Calculated properties

PET-MAD-S 1.6 (machine-learned potential) gives Li2CdGeS4 (space group I-42m) (remark: without LO-TO splitting) a highest zone-center phonon of 385 cm⁻¹.

PET-OMat-S (machine-learned potential) gives the Lu-Ir-Co compound Lu$_2$IrCo (space group P4/mmm) (remark: without LO-TO splitting) a highest zone-center phonon of 162 cm⁻¹.

PET-OMAD-S (machine-learned potential) predicts that Ti4PbN2 (space group Cmcm) (remark: without LO-TO splitting) has a highest zone-center phonon of 541 cm⁻¹.

PET-OMat-S (machine-learned potential) gives BaAg$_2$SbSi (space group I4mm) (remark: without LO-TO splitting) a highest zone-center phonon of 273 cm⁻¹.

PBEsol predicts that V7AlN2 (space group Fm-3m) (remark: without LO-TO splitting) has a highest zone-center phonon of 730 cm⁻¹.

PBEsol predicts that the Mn-Fe-Pt-Co compound MnFe$_3$PtCo (space group Pmm2) (remark: doubtful; without LO-TO splitting) has a highest zone-center phonon of 265 cm⁻¹.

SevenNet-0 (machine-learned potential) gives Pb2ScBiO6 (space group Fm-3m) (remark: without LO-TO splitting) a highest zone-center phonon of 772 cm⁻¹.

MACE-MPA-0 (machine-learned potential) gives the hafnium zirconium niobium selenide HfZr$_2$NbSe$_8$ (space group I4/mmm) (remark: without LO-TO splitting) a highest zone-center phonon of 168 cm⁻¹.